Calculated properties

When the band of the O-H stretch of weakly hydrogen-bonded OH bonded to three La (the higher in wavenumber of 2 such; one mode per cell) at the reacting site before the step O-H* + O-HfCl3* → (O)2HfCl2* + HCl (earlier: HfCl4 binds at O-H and loses Cl as HCl) on hydroxylated (0001) surface of hexagonal La₂O₃ with 10.0 OH groups per square nanometer (cell area 1.2 nm²) is calculated with DFT (PBEsol) (remark: such values missed their lab check in r2SCAN+rVV10; one of several forms of this termination), the ω_harm is 3587 1/cm.

We ran PBEsol at r2SCAN's lattice on C on As's site next to a vacancy of As in zinc-blende AlAs (F-43m) (charge 0, Cs symmetry, local vibrational mode: the 2nd highest of 11 found about its light atoms) (remark: the defect has a further local mode, which wasn't calculated) and found that its harmonic vibrational frequency (64-site supercell, single k-point) is 605 1/cm.

We ran DFT (PBEsol) on the band of the symmetric N-H stretch of NH2 bonded to Ge (one mode per cell) at the reacting site after the step NH3(g) → NH2* + H* (at neighbouring atoms of two dimers in one row (bare Ge and bare Ge)) on clean Si(001)-2×1 (2.4 nm² cell) (remark: the product may have lower forms) and found that its ω_harm is 3375 1/cm.

We ran DFT (PBEsol) on the band of the in-plane vibration of H bonded to three Ru (mixed with the up-and-down vibration of H bonded to three Ru; the higher in wavenumber of 2 such; 3 modes per cell) at the reacting site before the step SiH2* → SiH* + H* (earlier: SiH4 dissociates at its bond to H, then the fragment gives H to the face) on bare Ru(0001) surface (cell area 1.0 nm²) (remark: such values missed their lab check in r2SCAN+rVV10; one H had left the Si atom beforehand, which the equation doesn't show) and found that its mean harmonic wavenumber weighted by IR intensity is 776 1/cm.

When a C-on-O substitution neighboring a Ti-on-Hf substitution in ordered Hf₀.₅Zr₀.₅O₂ (Pc, No. 7) (polar orthorhombic phase, Hf and Zr in alternate (001) planes, charge +2, at a 3-fold site of O, C1 symmetry, local vibrational mode: the only one) is calculated with DFT (r2SCAN) (remark: its lab check passed, but had no case like this), the harmonic vibrational wavenumber is 953 1/cm and the harmonic LVM frequency (defect carbon as ¹³C instead of ¹²C) is 927 1/cm.

When the band of the Ga-O stretch of OH bonded to Ga (the lower in wavenumber of 2 such; one mode per cell) at the reacting site before the step O-ZrCl3* + H2O → O-ZrCl2(OH)* + HCl (earlier: ZrCl4 binds at O-H and loses Cl as HCl) on OH-terminated amorphous InGaZnO₄ (6.9 OH nm⁻²) (cell area 1.2 nm²) is calculated with DFT (PBEsol) (remark: such values missed their lab check in r2SCAN+rVV10; one small patch, and a learned potential made the glass; other bonds also changed, which the equation doesn't show), the ω_harm is 610 1/cm.

When Cu on Zn's site next to N on O's site in wurtzite ZnO (P63mc) (charge 0, Cs symmetry, local vibrational mode: the only one, mainly a stretch of Cu-N) is calculated with PBEsol at r2SCAN's lattice (remark: its lab check passed, but had no case like this; may lie within the host's longitudinal optical band), the harmonic vibrational wavenumber is 599 1/cm.

When a P-on-N substitution neighboring interstitial Be in hexagonal GaN (charge +2, Cs symmetry, local vibrational mode: the 3rd highest of 6, mostly of atoms other than the defect's Be, in a phonon gap) is calculated with DFT (r2SCAN) (remark: its lab check passed, but had no case like this), the harmonic vibrational wavenumber is 505 1/cm.

We ran RPBE at r2SCAN's lattice on a C-on-Si substitution neighboring interstitial Cu in α-quartz SiO₂ (charge 0, C1 symmetry, local vibrational mode: the 3rd highest of 3, in a phonon gap) (remark: its lab check passed, but had no case like this) and found that its harmonic vibrational wavenumber is 913 1/cm.

We ran PBEsol at r2SCAN's lattice on a Be-on-Ga substitution neighboring a Si-on-In substitution in CuAu-I ordered In₀.₅Ga₀.₅As (P-4m2, No. 115) (In and Ga in alternate (001) planes (the real alloy is mostly random), charge 0, C1 symmetry, local vibrational mode: the highest of 6) and found that its harmonic vibrational frequency (64-site supercell, single k-point) is 471 1/cm.

When the band of the antisymmetric C-H stretch of CH3 bonded to N (the higher in wavenumber of 2 such; 3 modes per cell) at the reacting site after the step C-H* + Hf(NMe2)4 → C-Hf(NMe2)3* + HNMe2 on diamond(111) with each topmost C atom bonded to one H atom (cell area 0.9 nm²) is calculated with rev-vdW-DF2 (remark: the product may have lower forms), the mean harmonic wavenumber weighted by IR intensity is 2978 1/cm.

We ran RPBE at r2SCAN's lattice on a Li-on-Zn substitution neighboring a Li-on-Zn substitution in cubic ZnSe (charge 0, Cs symmetry, local vibrational mode: the 2nd highest of 4) and found that its harmonic vibrational frequency (64-site supercell, single k-point) is 415 1/cm.

When the band of the bend of OH bonded to Hf (one mode per cell) at the reacting site before the step O-H* + Si2Cl6 → O-Si(SiCl3)Cl2* + HCl (SiCl3 = trichlorosilyl) on hydroxylated (-111) surface of monoclinic HfO₂ with 2.3 terminal OH/nm² and 2.3 bridging OH/nm² (cell area 1.3 nm²) is calculated with DFT (PBEsol) (remark: such values missed their lab check in r2SCAN+rVV10), the ω_harm is 689 1/cm.

We ran DFT (r2SCAN) on a Ga-on-Sb antisite defect neighboring interstitial H in cubic GaSb (charge -1, Cs but nearly C3v symmetry, local vibrational mode: the 3rd highest of 5, a bend or wag of H across its bonds to Ga and Ga) (remark: less sure, as it changed much with one k-point) and found that its harmonic vibrational wavenumber is 286 1/cm.

When a Ca-on-Y substitution neighboring a N-on-O substitution in cubic Y₂O₃ (charge +1, C1 symmetry, local vibrational mode: the only one, mainly a stretch of O-N) is calculated with DFT (r2SCAN) (remark: its lab check passed, but had no case like this), the harmonic vibrational wavenumber is 978 1/cm, the ν̃_harm (¹⁴N → ¹⁵N at the defect's N) is 960 1/cm and the harmonic vibrational frequency with ¹⁸O substituted for ¹⁶O at an O site 1.40 Å from the defect N atom is 954 1/cm.

When a B-on-Be substitution neighboring a B-on-Be substitution in wurtzite BeO (charge -2, C1 symmetry, local vibrational mode: the 2nd highest of 2) is calculated with RPBE at r2SCAN's lattice (remark: its lab check passed, but had no case like this), the harmonic vibrational wavenumber is 1197 1/cm.

When the band of the antisymmetric Sn-O stretch of O bonded to Hf and three Sn (the lower in wavenumber of 2 such; one mode per cell) at the reacting site after the step HfCl4 → HfCl3* + Cl* on bare rutile SnO₂(110) (cell area 1.3 nm²) is calculated with DFT (PBEsol) (remark: such values missed their lab check in r2SCAN+rVV10; the product may have lower forms; less sure, as it couples to atoms that were held), the ω_harm is 492 1/cm.

When the band of the antisymmetric Al-N stretch of N bonded to three Al and Hf (the 3rd highest in wavenumber of 3 such; one mode per cell) at the reacting site after the step Hf(NMe2)4 → Hf(NMe2)3* + NMe2* on bare AlN(10-10) (0.9 nm² cell) is calculated with rev-vdW-DF2 (remark: the product may have lower forms), the ω_harm is 659 1/cm.

We ran r2SCAN+rVV10 on the band of the scissor of CH2 bonded to C and Ir (one mode per cell) at the reacting site before the step ZnEt* → Zn* + Et* (earlier: ZnEt2 dissociates at its bond to Et) on bare Ir(111) (1.0 nm² cell) (remark: such values missed their lab check in r2SCAN+rVV10; noisy force constants) and found that its ω_harm is 1425 1/cm.

We ran rev-vdW-DF2 on the band of the rock of CH3 bonded to C (mixed with the rock of CH2 bonded to C and N; the lower in wavenumber of 2 such; one mode per cell) at the reacting site after the step O-H* + Hf(NEtMe)4 → O-Hf(NEtMe)3* + HNEtMe on 2×1-reconstructed (100) face of germanium with each row consisting of identically oriented OH–Ge–Ge–H dimers (cell area 1.3 nm²) (remark: the product may have lower forms) and found that its ω_harm is 792 1/cm.

When the band of the N-H stretch of weakly hydrogen-bonded NH bonded to two Si (2 modes per cell) at the reacting site before the step N-H* + SiHCl3 → N-SiHCl2* + HCl on β-Si3N4(0001) with 6.0 NH2 and 6.0 NH per nm² (1.5 nm² cell) is calculated with rev-vdW-DF2 (remark: such values missed their lab check in r2SCAN+rVV10), the mean harmonic wavenumber weighted by IR intensity is 3260 1/cm.

When the band of the rock of CH3 bonded to N (mixed with the antisymmetric N-C stretch of CH3 bonded to N; the 3rd highest in wavenumber of 3 such; one mode per cell) at the reacting site after the step SiMe3(NMe2) → SiMe3* + NMe2* on bare monoclinic ZrO2(-111) (1.3 nm² cell) is calculated with DFT (PBEsol) (remark: such values missed their lab check in r2SCAN+rVV10; the product may have lower forms), the ω_harm is 1009 1/cm.

We ran RPBE at r2SCAN's lattice on an As-on-Si substitution neighboring interstitial N in 4H-SiC (4H polytype, charge +1, C1 symmetry, local vibrational mode: the 2nd highest of 4) and found that its harmonic vibrational wavenumber is 995 1/cm.

We ran PBEsol at r2SCAN's lattice on a Ga-on-As antisite defect neighboring interstitial Li in ZB GaAs (charge 0, Cs but nearly C3v symmetry, local vibrational mode: the 3rd highest of 4) and found that its harmonic vibrational frequency (64-site supercell, single k-point) is 353 1/cm.

We ran RPBE at r2SCAN's lattice on a Ge-on-Al substitution neighboring a Si-on-Al substitution in α-Al₂O₃ (charge -2, C3 symmetry, local vibrational mode: the 2nd highest of 2) (remark: its lab check passed, but had no case like this; may lie within the host's longitudinal optical band) and found that its harmonic vibrational wavenumber is 892 1/cm.

We ran DFT (r2SCAN) on a Si-on-Ge substitution neighboring an Y-on-Ge substitution in hexagonal GeO₂ (charge -1, C1 symmetry, local vibrational mode: the 7th highest of 7, in a phonon gap) (remark: its lab check passed, but had no case like this; the structure may be metastable in r2SCAN) and found that its harmonic vibrational wavenumber is 362 1/cm and its harmonic vibrational frequency with silicon-30 substituted for the defect's silicon-28 atom is 360 1/cm.

When a gain peak (mostly the antisymmetric deformation of CH3 bonded to N) in the infrared difference spectrum (after less before, reacting groups only, field normal to the surface, 20 cm-1 line width) of the step Si-H* + Hf(NEtMe)4 → Si-Hf(NEtMe)3* + HNEtMe on Si₀.₅Ge₀.₅(100)-(2×1) with the single dangling bond of every dimer atom passivated by H (cell area 1.2 nm²) is calculated with r2SCAN+rVV10 (remark: one random arrangement of the alloy; the product may have lower forms), the ω_harm is 1497 1/cm.